DFT results

## Sr2AlSiP (P21/m)
r2SCAN+rVV10 results
calculated band gap: 0.42 eV

## La2Pt15Au2 (R-3m)
r²SCAN results
reflectance (450 nm): 58 %
reflectance (550 nm): 59 %
reflectance (633 nm): 62 %
reflectance (650 nm): 63 %

## Tl3InU2Se6 (C2/m)
r2SCAN+rVV10 results
magnetic moment: 0.00 μB per atom

## Pd3AuTe8 (C2/m)
r2SCAN+rVV10 results
plasma frequency: 5.05 eV
rms Fermi velocity: 6.65 ×10⁵ m/s
resistivity times mean free path: 14.1 ×10⁻¹⁶ Ω m²
lowest plasma frequency: 4.84 eV
highest plasma frequency: 5.17 eV
resistivity times mean free path along best axis: 13.5 ×10⁻¹⁶ Ω m²